SrCaIn4Sb2As2 (P21/m) was studied in HSE06 with spin-orbit coupling, where its inversion energy by HSE06 (negative if inverted) equals 0.11 eV and its band gap by HSE06 with spin-orbit coupling equals 0.11 eV.